Calculated properties

Rb3AgF6 (P21/c, #14) by DFT (r2SCAN) -> calculated least direct gap 1.54 eV
Bi2FeTiO6 (Pm, #6) by hybrid DFT (HSE06) -> calculated least direct gap 1.30 eV, calculated band gap with spin-orbit coupling 1.07 eV
Mg2Hg2SF6 (Fd-3m, #227) by DFT (r2SCAN) -> calculated least direct gap 3.45 eV, calculated band gap with spin-orbit coupling 3.10 eV
C11H12O5 (P-1, #2) by hybrid DFT (HSE06) -> calculated least direct gap 5.36 eV, calculated band gap with spin-orbit coupling 5.35 eV
Ba3Cr2SbO9 (Ama2) by hybrid DFT (HSE06) -> calculated least direct gap 1.09 eV, calculated band gap with spin-orbit coupling 1.04 eV
CH3O4PZn (R-3) by hybrid DFT (HSE06) -> calculated least direct gap 6.88 eV, calculated band gap with spin-orbit coupling 6.80 eV
Ba2AuScO6 (Fm-3m, #225) by hybrid DFT (HSE06) -> calculated least direct gap 2.98 eV, calculated band gap with spin-orbit coupling 2.92 eV, calculated least direct gap with spin-orbit coupling 2.92 eV
BaB2S4 (R-3c, #167) by r2SCAN+rVV10 -> calculated least direct gap 3.31 eV
C17H16N2 (I41, #80) by hybrid DFT (HSE06) -> calculated least direct gap 4.25 eV, calculated band gap with spin-orbit coupling 4.25 eV
CsAgHgS2 (Cmme, #67) by hybrid DFT (HSE06) -> calculated least direct gap 2.70 eV, calculated band gap with spin-orbit coupling 2.28 eV, calculated least direct gap with spin-orbit coupling 2.68 eV
half-Heusler YNiBi (F-43m, #216) by GW (G0W0 from r2SCAN) -> calculated least direct gap 1.03 eV, quasiparticle weight at valence top 0.76, quasiparticle weight at conduction bottom 0.71, calculated least direct gap with spin-orbit coupling 0.91 eV
CsK3Na2As2 (P3m1, #156) by r2SCAN+rVV10 -> calculated least direct gap 0.60 eV
KMo3O6(PO4)2 (P21/m, #11) by hybrid DFT (HSE06) -> calculated least direct gap 2.48 eV
Na3Ce2InS6 (C2/m, #12) by hybrid DFT (HSE06) -> calculated least direct gap 2.49 eV
V2RhIrGe2 (Pm, #6) by DFT (r2SCAN) -> calculated least direct gap 0.54 eV, calculated band gap with spin-orbit coupling 0.53 eV
Sr2CoWO6 (C2/m, #12) by hybrid DFT (HSE06) -> calculated least direct gap 3.36 eV, calculated band gap with spin-orbit coupling 3.17 eV
CsCaSb (P4/nmm, #129) by hybrid DFT (HSE06) -> calculated least direct gap 2.52 eV, calculated band gap with spin-orbit coupling 2.25 eV, calculated least direct gap with spin-orbit coupling 2.36 eV
Sr2LaTaN4 (Pmn21, #31) by DFT (r2SCAN) -> calculated least direct gap 2.15 eV, calculated band gap with spin-orbit coupling 2.14 eV
PdSnSe3 (C2/m, #12) by hybrid DFT (HSE06) -> calculated least direct gap 1.74 eV, calculated band gap with spin-orbit coupling 1.42 eV, calculated least direct gap with spin-orbit coupling 1.71 eV
Tl2PbZnF6 (R-3) by DFT (r2SCAN) -> calculated least direct gap 3.90 eV, calculated band gap with spin-orbit coupling 3.55 eV
Y2GeWO8 (I-4, #82) by hybrid DFT (HSE06) -> calculated least direct gap 4.83 eV, calculated band gap with spin-orbit coupling 4.57 eV, calculated least direct gap with spin-orbit coupling 4.80 eV
Sr2ZnAs2 (Ibam, #72) by hybrid DFT (HSE06) -> calculated least direct gap 1.49 eV, calculated band gap with spin-orbit coupling 1.05 eV
RbBa2PuO6 (P21/c, #14) by hybrid DFT (HSE06) -> calculated least direct gap 3.44 eV
Rb3GdBr6 (C2, #5) by hybrid DFT (HSE06) -> calculated least direct gap 5.62 eV